First-principles data

CaB2SiO6 in R-3 by DFT (r2SCAN) → formation energy per atom -2.93 eV atom⁻¹
calcium palladium antimonide Ca2Pd9Sb4 in P-3m1 by DFT-PBEsol → formation energy per atom -0.57 eV atom⁻¹
Co4NiCu in P3m1 by SOGGA (remark: doubtful: it includes the strain energy of another functional's geometry) → formation energy per atom 0.05 eV atom⁻¹
magnesium gold indium germanide Mg3Au2In3Ge in Cm by DFT-PBEsol → formation energy per atom -0.25 eV atom⁻¹
SnPb2SSe2 in P-3m1 by DFT-PBEsol → formation energy per atom -0.51 eV atom⁻¹
rubidium potassium gold bromide RbKAuBr4 in Pmmm by PET-OMAD-S (machine-learned potential) → formation energy per atom -1.17 eV atom⁻¹
Zr3IrRh2Zn3 in P-62m by DFT (r2SCAN) → formation energy per atom -0.67 eV atom⁻¹
Ta-Ir-Co compound TaIrCo in P6_3/mmc by hybrid DFT (HSE06) (remark: doubtful: it includes the strain energy of another functional's geometry) → formation energy per atom -0.35 eV atom⁻¹
scandium indium selenide ScIn2Se4 in R-3m by rev-vdW-DF2 → formation energy per atom -0.86 eV atom⁻¹
TiHf3S2Se6 in C2/m by rVV10 → formation energy per atom -1.32 eV atom⁻¹
nickel gallium silicide Ni5Ga2Si in I4/mmm by r²SCAN+rVV10 (remark: doubtful: it includes the strain energy of another functional's geometry) → formation energy per atom -0.36 eV atom⁻¹
Au3Sn2Sb in C2/c by DFT (r2SCAN) → formation energy per atom -0.05 eV atom⁻¹
Y-Sc-Cu compound Y5ScCu4 in P4/mmm by DFT-PBEsol → formation energy per atom -0.16 eV atom⁻¹
strontium zirconium oxide Sr2Zr3O8 in C2/m by LAK (remark: doubtful: it includes the strain energy of another functional's geometry) → formation energy per atom -3.64 eV atom⁻¹
cadmium gallium aluminum oxide CdGa5Al5O16 in Cm by DFT (r2SCAN) → formation energy per atom -2.55 eV atom⁻¹
manganese germanide Mn3Ge in Pm-3m by hybrid DFT (HSE06) (remark: doubtful: it includes the strain energy of another functional's geometry) → formation energy per atom 0.52 eV atom⁻¹